Calculated properties

According to r²SCAN, Mo2GaC MAX phase [P63/mmc] has a shear modulus of 103 GPa and a Young's modulus of 263 GPa.